## first intermediate in the aqueous cleavage of the Ge-Ge bond of Ge(OGeH3)(GeH3)2-GeH3 (a cluster model of germanium under its native oxide) by water, 3 further explicit waters, in pure water, associative path; at this point: adduct
ωB97M-V/SMD//B3LYP-D4 results
Ge-Ge Wiberg bond order (bond to the leaving group): 0.76
intrinsic atomic orbital charge on the central Ge: 0.61 e
intrinsic atomic orbital charge on the leaving Ge: 0.04 e

## the transition state in the aqueous oxidation of the Ge-Ge bond of Ge(GeH3)3-GeH3 (a cluster model of germanium) by ClO⁻, 3 further explicit waters, etchant at 1 mol/L, one-step oxidation; at this point: 2 Ge-O bonds form, Ge-Ge breaks and O-Cl breaks
ωB97M-V/SMD//B3LYP-D4 results
Ge-Ge Wiberg bond order (bond to the leaving group): 0.72
intrinsic atomic orbital charge on the central Ge: -0.08 e
intrinsic atomic orbital charge on the leaving Ge: 0.45 e
Ge-O Wiberg bond order (forming bond): 0.17